a-InGaZnO4, O atom (neighbours Ga at 1.89 Å (which has 6 O), In at 2.11 Å (5 O), In at 2.26 Å (4 O); 2.88 Å from the defect) at an O vacancy (charge 0; the missing O was bonded to 2 In and 1 Ga; nearest metals Ga at 1.7 Å, In at 1.9 Å, In at 2.7 Å, In at 3.5 Å and In at 3.6 Å), smeared by 1 eV, energy axis anchored to the peak position measured for ZnO | r2SCAN with a full core hole (remark: such values missed their lab check; a learned potential made the glass) | onset of the O K-edge absorption (where the cross-section reaches 0.25 Mb): 530.90 eV | centroid of the O K-edge absorption (over 528 to 548 eV): 538.34 eV | peak energy of the O K-edge absorption (1st of 3 peaks): 532.0 eV | peak energy of the O K-edge absorption (2nd of 3 peaks): 534.6 eV | peak energy of the O K-edge absorption (3rd of 3 peaks): 538.4 eV
non-crystalline In–Ga–Zn oxide with [In]:[Ga]:[Zn] = 3:1:1, O atom (of a hydroxyl; neighbours In at 2.14 Å (which has 4 O), In at 2.25 Å (6 O), In at 2.40 Å (6 O); H at 0.990 Å; 0.99 Å from the defect) at interstitial H (charge +1; as a hydroxyl; nearest metals In at 2.6 Å, In at 2.7 Å, In at 2.8 Å, Ga at 2.8 Å and In at 3.0 Å), smeared by 1 eV, energy axis anchored to the peak position measured for ZnO | r2SCAN with half a core hole (remark: such values missed their lab check; a learned potential made the glass) | onset of the O K-edge absorption (where the cross-section reaches 0.25 Mb): 533.21 eV | centroid of the O K-edge absorption (over 528 to 548 eV): 539.75 eV | peak energy of the O K-edge absorption (1st of 3 peaks): 535.0 eV | peak energy of the O K-edge absorption (2nd of 3 peaks): 539.2 eV | peak energy of the O K-edge absorption (3rd of 3 peaks): 540.7 eV
amorphous In-Ga-Zn oxide (In:Ga:Zn = 2:1:2), mean spectrum of 8 random O atoms, defect-free, quenched sample 1, 1 eV broadening, energy scale calibrated to ZnO's measured peak | LAK with a full core hole on r2SCAN geometries (remark: such values missed their lab check; a learned potential made the glass) | onset of the O K-edge absorption (where the cross-section reaches 0.25 Mb): 531.77 eV | centroid of the O K-edge absorption (over 528 to 548 eV): 538.49 eV | peak energy of the O K-edge absorption (the only peak): 534.4 eV
amorphous Ga2O3, O atom (neighbours Ga at 1.82 Å (which has 4 O), Ga at 1.87 Å (5 O), Ga at 1.94 Å (5 O); 3.14 Å from the defect) at an O vacancy (charge +2; the missing O was bonded to 3 Ga; nearest metals Ga at 1.8 Å, Ga at 2.2 Å, Ga at 2.4 Å, Ga at 2.4 Å and Ga at 3.2 Å), 1 eV broadening, energy scale calibrated to ZnO's measured peak | r2SCAN with a full core hole (remark: such values missed their lab check; a learned potential made the glass; includes a lasting rearrangement of the glass) | onset of the O K-edge absorption (where the cross-section reaches 0.25 Mb): 532.82 eV | centroid of the O K-edge absorption (over 528 to 548 eV): 539.10 eV | peak energy of the O K-edge absorption (1st of 2 peaks): 534.9 eV | peak energy of the O K-edge absorption (2nd of 2 peaks): 543.2 eV
non-crystalline In–Ga–Zn oxide with [In]:[Ga]:[Zn] = 4:1:1, O atom (neighbours Ga at 1.87 Å (which has 5 O), In at 2.08 Å (6 O), In at 2.14 Å (5 O); 2.56 Å from the defect) at an O vacancy (charge 0; the missing O was bonded to 3 In and 1 Zn; nearest metals In at 1.7 Å, In at 2.1 Å, Zn at 2.3 Å, In at 2.4 Å and Zn at 3.3 Å), smeared by 1 eV, energy axis anchored to the peak position measured for ZnO | LAK with a full core hole on r2SCAN geometries (remark: such values missed their lab check; a learned potential made the glass; it may ionize in a larger cell) | onset of the O K-edge absorption (where the cross-section reaches 0.25 Mb): 532.18 eV | centroid of the O K-edge absorption (over 528 to 548 eV): 538.56 eV | peak energy of the O K-edge absorption (1st of 3 peaks): 534.0 eV | peak energy of the O K-edge absorption (2nd of 3 peaks): 535.8 eV | peak energy of the O K-edge absorption (3rd of 3 peaks): 546.3 eV
a-InZnO (In:Zn = 1:1), O atom (neighbours Zn at 1.96 Å (which has 4 O), In at 2.08 Å (6 O), In at 2.17 Å (5 O), Zn at 2.31 Å (5 O); 2.68 Å from the defect) at an O vacancy (charge 0; the missing O was bonded to 2 In and 1 Zn; nearest metals In at 1.7 Å, Zn at 1.7 Å, In at 1.8 Å, Zn at 3.4 Å and Zn at 3.5 Å), smeared by 1 eV, energy axis anchored to the peak position measured for ZnO | LAK with a full core hole on r2SCAN geometries (remark: such values missed their lab check; a learned potential made the glass) | onset of the O K-edge absorption (where the cross-section reaches 0.25 Mb): 530.96 eV | centroid of the O K-edge absorption (over 528 to 548 eV): 538.27 eV | peak energy of the O K-edge absorption (1st of 4 peaks): 532.9 eV | peak energy of the O K-edge absorption (2nd of 4 peaks): 534.9 eV | peak energy of the O K-edge absorption (3rd of 4 peaks): 537.0 eV | peak energy of the O K-edge absorption (4th of 4 peaks): 542.9 eV
amorphous In-Ga oxide (In:Ga = 3:1), O atom (of a hydroxyl; neighbours Ga at 2.12 Å (which has 5 O), In at 2.23 Å (5 O), In at 2.25 Å (5 O); H at 0.989 Å; 0.99 Å from the defect) at interstitial H (charge +1; as a hydroxyl; nearest metals In at 2.4 Å, Ga at 2.6 Å, In at 2.7 Å, In at 2.9 Å and Ga at 3.2 Å), 1 eV broadening, energy scale calibrated to ZnO's measured peak | LAK with a full core hole on r2SCAN geometries (remark: such values missed their lab check; a learned potential made the glass) | onset of the O K-edge absorption (where the cross-section reaches 0.25 Mb): 533.69 eV | centroid of the O K-edge absorption (over 528 to 548 eV): 539.12 eV | peak energy of the O K-edge absorption (1st of 2 peaks): 537.6 eV | peak energy of the O K-edge absorption (2nd of 2 peaks): 539.7 eV
amorphous In-Ga-Zn oxide (In:Ga:Zn = 2:2:1), O atom (of a hydroxyl; neighbours Ga at 1.92 Å (which has 5 O), Zn at 2.00 Å (4 O); H at 0.995 Å; 1.0 Å from the defect) at interstitial H (charge +1; as a hydroxyl; nearest metals Ga at 2.3 Å, Zn at 2.5 Å, Zn at 2.9 Å, In at 3.0 Å and In at 3.1 Å), 1 eV broadening, energy scale calibrated to ZnO's measured peak | LAK with a full core hole on r2SCAN geometries (remark: such values missed their lab check; a learned potential made the glass) | onset of the O K-edge absorption (where the cross-section reaches 0.25 Mb): 534.10 eV | centroid of the O K-edge absorption (over 528 to 548 eV): 539.24 eV | peak energy of the O K-edge absorption (1st of 3 peaks): 535.7 eV | peak energy of the O K-edge absorption (2nd of 3 peaks): 539.0 eV | peak energy of the O K-edge absorption (3rd of 3 peaks): 543.5 eV
non-crystalline In–Ga–Zn oxide with [In]:[Ga]:[Zn] = 1:1:4, O atom (neighbours Ga at 1.83 Å (which has 4 O), Zn at 1.93 Å (4 O), In at 2.22 Å (6 O)), defect-free, melt-quenched sample 4, broadened by 1 eV, energy scale aligned to the experimental peak of ZnO | r2SCAN with a full core hole (remark: such values missed their lab check; a learned potential made the glass) | onset of the O K-edge absorption (where the cross-section reaches 0.25 Mb): 531.72 eV | centroid of the O K-edge absorption (over 528 to 548 eV): 538.42 eV | peak energy of the O K-edge absorption (1st of 3 peaks): 533.7 eV | peak energy of the O K-edge absorption (2nd of 3 peaks): 536.6 eV | peak energy of the O K-edge absorption (3rd of 3 peaks): 538.8 eV
non-crystalline In–Ga–Zn oxide with [In]:[Ga]:[Zn] = 3:1:2, O atom (neighbours Ga at 1.95 Å (which has 5 O), In at 2.05 Å (5 O), In at 2.15 Å (6 O), In at 2.35 Å (4 O); 2.9 Å from the defect) at an O vacancy (charge 0; the missing O was bonded to 3 In and 1 Zn; nearest metals Zn at 1.6 Å, In at 1.9 Å, In at 2.5 Å, In at 2.9 Å and In at 3.1 Å), smeared by 1 eV, energy axis anchored to the peak position measured for ZnO | r2SCAN with a full core hole (remark: such values missed their lab check; a learned potential made the glass; it may ionize in a larger cell) | onset of the O K-edge absorption (where the cross-section reaches 0.25 Mb): 531.90 eV | centroid of the O K-edge absorption (over 528 to 548 eV): 538.56 eV | peak energy of the O K-edge absorption (1st of 4 peaks): 534.0 eV | peak energy of the O K-edge absorption (2nd of 4 peaks): 536.3 eV | peak energy of the O K-edge absorption (3rd of 4 peaks): 539.5 eV | peak energy of the O K-edge absorption (4th of 4 peaks): 543.8 eV
non-crystalline In–Ga–Zn oxide with [In]:[Ga]:[Zn] = 1:3:6, O atom (of a hydroxyl; neighbours Zn at 1.97 Å (which has 4 O), In at 2.14 Å (5 O); H at 0.970 Å; 0.97 Å from the defect) at interstitial H (charge +1; as a hydroxyl; nearest metals Zn at 2.5 Å, Zn at 2.5 Å, In at 2.7 Å, Ga at 2.9 Å and Zn at 3.0 Å), smeared by 1 eV, energy axis anchored to the peak position measured for ZnO | LAK with a full core hole on r2SCAN geometries (remark: such values missed their lab check; a learned potential made the glass; the structure isn't a minimum in HSE06) | onset of the O K-edge absorption (where the cross-section reaches 0.25 Mb): 533.15 eV | centroid of the O K-edge absorption (over 528 to 548 eV): 538.98 eV | peak energy of the O K-edge absorption (1st of 2 peaks): 535.5 eV | peak energy of the O K-edge absorption (2nd of 2 peaks): 538.2 eV
non-crystalline In–Ga–Zn oxide with [In]:[Ga]:[Zn] = 2:1:1, O atom (neighbours Ga at 1.89 Å (which has 5 O), Ga at 1.94 Å (5 O), In at 2.05 Å (6 O)), defect-free, melt-quenched sample 4, broadened by 1 eV, energy scale aligned to the experimental peak of ZnO | r2SCAN with a full core hole (remark: such values missed their lab check; a learned potential made the glass) | onset of the O K-edge absorption (where the cross-section reaches 0.25 Mb): 532.16 eV | centroid of the O K-edge absorption (over 528 to 548 eV): 539.26 eV | peak energy of the O K-edge absorption (1st of 3 peaks): 533.9 eV | peak energy of the O K-edge absorption (2nd of 3 peaks): 540.1 eV | peak energy of the O K-edge absorption (3rd of 3 peaks): 545.4 eV